Calculated properties

r²SCAN run on Au2Ag3 (P2/m, No. 10) finished: shortest Au–X distance (X any atom) = 2.887 angstrom